orthorhombic ScNiP [Pnma], (001) face, 7.0 Å slab by DFT-r2SCAN -> γ_surf 2.0 J m⁻²